r2SCAN+rVV10 predicts that YbSiBr6 (P-1) has an energy of formation of -1.4 eV/atom.
DFT-r2SCAN gives YPtAs (P63/mmc) an energy of formation of -1.4 eV/atom.